First-principles data

1. Sc3AlO6 (R3): r2SCAN ρ<sub>calc</sub> 3.945 g/cm3, average nearest-neighbour interatomic distance 1.974 Å, a 5.208 Å, c-axis lattice parameter 13.86 Å, mean distance between the aluminum site and the 6 closest atoms 1.944 Å
2. Au<sub>5</sub>CoNi<sub>2</sub> intermetallic (I4/mmm): PBEsol ρ<sub>calc</sub> 16.43 g/cm3, average nearest-neighbour interatomic distance 2.737 Å, a 5.544 Å, c-axis lattice parameter 7.638 Å, mean distance between the gold site and the 12 closest atoms 2.748 Å